Ge(100)-(2×1) passivated with one H per dimer atom, in which 1.6 H/nm² have been swapped for Cl, removal of one surface atom as GeCl(g), 1.28 nm² slab cell by rev-vdW-DF2//r2SCAN+rVV10 (remark: not checked against measurements; an upper bound) => removal energy (at the easiest site found, with any ligands taken from the surface) 4.42 eV